First-principles data

PBEsol predicts that NiZrGe half-Heusler has a Hill-averaged shear modulus GH of 86.49 GPa, a polycrystalline Young's modulus (Hill) of 218.1 GPa, an elastic constant C11 of 269.4 GPa, an elastic constant C12 of 93.42 GPa, an elastic constant C44 of 85.51 GPa and a Poisson's ratio (Voigt–Reuss–Hill average) of 0.261.

MACE-MPA-0 (machine-learned potential) gives Sc2O3 in R-3c, No. 167 a Hill-averaged shear modulus GH of 83.25 GPa, a polycrystalline Young's modulus (Hill) of 213.5 GPa, an elastic constant C11 of 299.1 GPa, an elastic constant C12 of 133.4 GPa, an elastic constant C13 of 97.59 GPa and an elastic constant C33 of 234.1 GPa. In experiments on Sc2O3 (Ia-3), the Young's modulus is 225 GPa (ceramic). In experiments on Sc2O3 (cubic, Ia-3), the shear modulus is 90 GPa (293 K).